First-principles data

Crystal	Space group	System	Method	Remark	Formation energy [eV]
Sc3In5	Cmmm, #65	neutral vacancy on the In sublattice (site 1 of 3), 32-atom cell, Sc-rich	DFT (r2SCAN)	-	0.16
ScRh3B2	P6/mmm	neutral B vacancy, 36-atom cell, from the pure elements	BEEF-vdW	doubtful: it includes the strain energy of another functional's geometry	0.25
La2Ir3CoSi4	P-4m2	neutral Si vacancy (next to 2 Co, 2 Ir and 1 Si), 30-atom cell, from the pure elements	r²SCAN+rVV10	-	3.49
MgTi2C	R-3m, #166	neutral vacancy on the Mg sublattice, 28-atom cell, from the pure elements	DFT (r2SCAN)	-	1.64
B2 YAl	-	neutral vacancy on the Al sublattice, 32-atom cell, Al-rich	hybrid DFT (HSE06)	doubtful: it includes the strain energy of another functional's geometry	1.17
NaLiH2S2	C2, #5	neutral Na on the Li site, 24-atom cell, from the pure elements	DFT (PBEsol)	-	0.54
Hf2TiPt9	P4/mmm	neutral Pt vacancy (site 3 of 4), 24-atom cell, from the pure elements	PET-MAD-S 1.6 (machine-learned potential)	-	2.27
TiNbO4	Pmma, #51	neutral vacancy on the Nb sublattice, 24-atom cell, from the pure elements	DFT (r2SCAN)	-	5.00
NaCr5Se8	C2/m, #12	neutral vacancy on the Se sublattice (site 4 of 4), 28-atom cell, from the pure elements	DFT-LDA	doubtful: it includes the strain energy of another functional's geometry	2.37
InGa5As3Sb3	Pmm2, #25	neutral vacancy on the Ga sublattice (site 5 of 5), 24-atom cell, from the pure elements	hybrid DFT (HSE06)	doubtful: it includes the strain energy of another functional's geometry	3.95
Ta5Nb3C8	P4/mmm, #123	neutral vacancy on the C sublattice (site 4 of 4), 32-atom cell, from the pure elements	DFT (r2SCAN)	doubtful	0.83
Zr3TiO8	I-42m, #121	neutral Ti on the Zr site (8-fold site), 24-atom cell, from the pure elements	hybrid DFT (HSE06)	doubtful: it includes the strain energy of another functional's geometry	2.64
Au3In4Sb2	P3m1, #156	neutral vacancy on the Au sublattice (next to 7 In and 1 Sb), 36-atom cell, from the pure elements	hybrid DFT (HSE06)	doubtful: it includes the strain energy of another functional's geometry	0.95
BaPdTe	P63/mmc, #194	neutral vacancy on the Pd sublattice, 24-atom cell, from the pure elements	DFT (PBEsol)	-	0.15
Ge3Si	P-1, #2	neutral vacancy on the Ge sublattice (site 2 of 6), 32-atom cell, Si-rich	MACE-MPA-0 (machine-learned potential)	-	1.80
Ba2NH	R3m	neutral H vacancy, 28-atom cell, from the pure elements	hybrid DFT (HSE06)	doubtful: it includes the strain energy of another functional's geometry	0.97
InGa2AlSb4	P-42m, #111	neutral vacancy on the In sublattice, 32-atom cell, from the pure elements	r²SCAN+D4	-	2.80
Ga6PAs2Sb3	Cm, #8	neutral Sb self-interstitial, 36-atom cell, from the pure elements	PET-OMat-S (machine-learned potential)	-	2.90
Sc4ZrAg3	P4/mmm	neutral Zr vacancy, 32-atom cell, from the pure elements	PET-OMat-S (machine-learned potential)	-	2.37
Al6P3As2Sb	Cm, #8	neutral vacancy on the As sublattice (site 1 of 2), 36-atom cell, from the pure elements	r²SCAN+D3(BJ)-ATM	-	4.19
MgCdZn2Te4	Pm, #6	neutral vacancy on the Zn sublattice (site 1 of 2), 32-atom cell, from the pure elements	DFT-LDA	doubtful: it includes the strain energy of another functional's geometry	2.51
LaPtAlO6	P312, #149	neutral Al self-interstitial, 27-atom cell, from the pure elements	DFT (r2SCAN)	-	-8.81
Ba6PN2	P-1, #2	neutral O interstitial, 36-atom cell, from the pure elements	MS-PBEl	doubtful: it includes the strain energy of another functional's geometry	-4.59
Cd2HfSnO6	R3, #146	neutral vacancy on the O sublattice (site 2 of 2), 30-atom cell, from the pure elements	SOGGA	doubtful: it includes the strain energy of another functional's geometry	3.85
Hf3S4Se2	P31m, #157	neutral S self-interstitial, 27-atom cell, from the pure elements	HSE06+D3(BJ)	doubtful: it includes the strain energy of another functional's geometry	1.07
CaNi4Al8	C2/m	neutral Al vacancy (10-fold site), 26-atom cell, from the pure elements	hybrid DFT (HSE06)	doubtful: it includes the strain energy of another functional's geometry	2.24
Bi3InTe6	Cmc21, #36	neutral H interstitial, 40-atom cell, from the pure elements	DFT-LDA	doubtful: it includes the strain energy of another functional's geometry	0.08
Ba3LaO4	C2/m, #12	neutral vacancy on the O sublattice (next to 5 Ba and 1 La), 32-atom cell, from the pure elements	MACE-MPA-0 (machine-learned potential)	-	6.46
Mn4Co8GaSi3	R-3m, #166	neutral vacancy on the Co sublattice (site 4 of 4), 48-atom cell, from the pure elements	DFT (r2SCAN)	-	1.74
In5Al3P7As	R3m, #160	neutral vacancy on the In sublattice (site 2 of 5), 64-atom cell, from the pure elements	hybrid DFT (HSE06)	doubtful: it includes the strain energy of another functional's geometry	4.88
InWO4F	C2/m, #12	neutral vacancy on the O sublattice (site 1 of 3), 42-atom cell, from the pure elements	r²SCAN+D3(BJ)-ATM	-	4.72
CdHgZn2Se4	P1	neutral Se vacancy (next to 1 Hg and 3 Zn), 32-atom cell, from the pure elements	hybrid DFT (HSE06)	doubtful: it includes the strain energy of another functional's geometry	2.23